a free-standing (110) film of 6 cation layers cut from rutile (P42/mnm) TiO2 (2×1 cell, bare, doped with 1 Ce for Ti per 38 Å² cell, dopants in the second cation layer) was studied in PBEsol on r2SCAN+rVV10 geometries (remark: the same calculation in r2SCAN+rVV10 missed its lab check), where its E_seg(Ce) vs. slab center, negative means segregation is favored equals -0.065 eV per Ce.